formula & symmetry & functional & formation energy [eV atom⁻¹] \\
\hline
Ni15AlSn4 & P4/mmm & DFT (r2SCAN) & -0.18 \\
Y2AuIn & Amm2 & DFT (r2SCAN) & -0.75 \\
Na2CoGaO4 & R-3m & r2SCAN+U & -1.82 \\
MnGeTe3 & R-3 & r2SCAN+rVV10 & -0.27 \\
K2Na2SeS & P4mm & r2SCAN+rVV10 & -1.30 \\
CsRb2Au3Sb2 & R-3m & r2SCAN+rVV10 & -0.54 \\
Ni9Al2Te & P4/mmm & DFT (r2SCAN) & -0.25 \\
CsLiPbCl6 & P312 & r2SCAN+rVV10 & -1.52 \\
Sc4SnBiN2 & P-6m2 & DFT (r2SCAN) & -1.34 \\
SrIr4Ga2Ge4 & I-42m & DFT (r2SCAN) & -0.56 \\
Ti3Ta & Imm2 & DFT (r2SCAN) & 0.07 \\
Cs2Be2S3 & C2/c & r2SCAN+rVV10 & -1.32 \\